Formula; Space group; Case; Theory; Remark; Surface energy [J/m2]
ScZr2TaO8; P-1; (-211) surface; r2SCAN meta-GGA; -; 1.22
PtTe4; P4/m; (120) surface; r2SCAN+rVV10; perhaps lowered by a distortion; 0.33
monoclinic ordered CdSb0.25P0.75(001); P2_1, no. 4; -; r2SCAN+rVV10; -; 0.62
cubic lanthanum ruthenium carbide LaRu3C(110); Pm-3m, no. 221; -; r2SCAN+rVV10; -; 2.21
orthorhombic lithium neodymium germanide Li4Nd3Ge4(011); Immm, no. 71; -; r2SCAN meta-GGA; -; 1.03
hexagonal vanadium molybdenum nitride V3MoN4(21-30); P-6m2, no. 187; -; r2SCAN meta-GGA; -; 3.23
trigonal Sc-Mg-Al compound ScMgAl2(11-22); P3m1, no. 156; -; r2SCAN+rVV10; -; 1.27
Sc2ReRu; Fm-3m; (311) surface; r2SCAN meta-GGA; -; 1.23